Computed values

[r2SCAN] hexagonal FeB₂ (P6/mmm, no. 191): D(E) averaged from about 0.2 eV below to about 0.2 eV above EF = 0.628 states/eV per atom, average electron speed at the Fermi level = 3.370 10⁵ m/s, spin polarization around the Fermi energy = -49.16 %, maximum local spin moment = 0.914 μB
[PBEsol] calcite CaCO3 (R-3c): reciprocal of the direction-averaged inverse hole effective mass = 2.505 m0